DFT results

With DFT (PBEsol), we obtain for intermetallic Nb2Pd9Bi in P4/mmm a mean density of states in a window of roughly ±0.4 eV centred on E_F of 0.730 states/eV per atom.
Calculations on a neutral Ba monovacancy in intermetallic BaYIn2 in P4/mmm (supercell size: 32 atoms) with hybrid DFT (HSE06) yield a mean density of states in a window of roughly ±0.4 eV centred on E_F of 0.524 states/eV per atom.
With HSEsol, we obtain for Hg substituting for Al (site 2 of 2) in D022 NbAl3 in I4/mmm (1 in 27) a mean density of states in a window of roughly ±0.4 eV centred on E_F of 0.177 states/eV per atom.
Calculations on Al2Ti8CN5 in P-3m1 with DFT (PBEsol) yield a mean density of states in a window of roughly ±0.4 eV centred on E_F of 0.341 states/eV per atom.
With DFT (r2SCAN), we obtain for D024 Pt3Ti in P63/mmc a mean density of states in a window of roughly ±0.4 eV centred on E_F of 0.502 states/eV per atom.
With DFT (PBEsol), we obtain for a neutral Co vacancy (next to 2 Co and 6 Fe) in Fe3Co4 in R3m (28-atom cell) a mean density of states in a window of roughly ±0.4 eV centred on E_F of 1.062 states/eV per atom, an electron spin polarization in an energy window around E_F of -61.26 %, a net spin magnetisation per cell of 56.59 Bohr magnetons and a maximum local spin moment of 2.658 Bohr magnetons.
Calculations on substitutional Si on the C site (next to 4 Hf and 2 Nb) in Hf3NbC4 (hafnium niobium carbide) in Cmmm (site fraction 1/16) with HSE12s yield a mean density of states in a window of roughly ±0.4 eV centred on E_F of 0.185 states/eV per atom.
Calculations on Sc2FeS4 (scandium iron sulfide) in I41/amd with DFT (r2SCAN) (remark: doubtful: the average over energy may be far from the value at the Fermi level itself, and can even change the other way) yield a mean density of states in a window of roughly ±0.4 eV centred on E_F of 0.175 states/eV per atom and an electron spin polarization in an energy window around E_F of -98.38 %.
Calculations on substitutional Au on the Cu site (site 2 of 2) in intermetallic Cu3Zn in I4/mmm (site fraction 1/24) with r²SCAN+rVV10 yield a mean density of states in a window of roughly ±0.4 eV centred on E_F of 0.262 states/eV per atom.
With r²SCAN+rVV10, we obtain for substitutional Cr on the Mo site (next to 9 Mo, 2 Ta and 3 Ti) in intermetallic Ti3TaMo8 in Immm (site fraction 1/24) a mean density of states in a window of roughly ±0.4 eV centred on E_F of 0.743 states/eV per atom.
With r²SCAN+D3(BJ)-ATM, we obtain for a neutral N monovacancy in MoTiCN in P63mc (supercell size: 32 atoms) a mean density of states in a window of roughly ±0.4 eV centred on E_F of 0.371 states/eV per atom, an electron spin polarization in an energy window around E_F of 10.00 %, a net spin magnetisation per cell of 8.237 Bohr magnetons and a maximum local spin moment of 0.523 Bohr magnetons.
Calculations on a neutral Fe monovacancy in intermetallic WMnFe4 in F-43m (supercell size: 24 atoms) with TM yield a mean density of states in a window of roughly ±0.4 eV centred on E_F of 0.843 states/eV per atom, an electron spin polarization in an energy window around E_F of -18.39 %, a net spin magnetisation per cell of 41.17 Bohr magnetons and a maximum local spin moment of 3.288 Bohr magnetons.
With r²SCAN+rVV10, we obtain for intermetallic MgLa3Bi5 in P63/mcm a mean density of states in a window of roughly ±0.4 eV centred on E_F of 0.549 states/eV per atom.
With DFT (PBEsol), we obtain for CsCl-type AlPd a mean density of states in a window of roughly ±0.4 eV centred on E_F of 0.338 states/eV per atom.
Calculations on a neutral P-on-As antisite defect (site 1 of 3) in Al5InP3As3 in P3m1 (supercell size: 36 atoms) with DFT (PBEsol) yield a mean density of states in a window of roughly ±0.4 eV centred on E_F of 0.255 states/eV per atom.
Calculations on a neutral Te-on-Pd antisite (site 1 of 5) in CrPd14Te in P4/mmm (32-atom cell) with hybrid DFT (HSE06) yield a mean density of states in a window of roughly ±0.4 eV centred on E_F of 0.692 states/eV per atom, an electron spin polarization in an energy window around E_F of 21.95 % and a maximum local spin moment of 3.641 Bohr magnetons.